DFT results

CaGe4Ni2Y [#38]; r2SCAN; lightness (L*) 72; CIE 1976 a* coordinate -1; colour coordinate b* 2; CIELAB chroma C* 3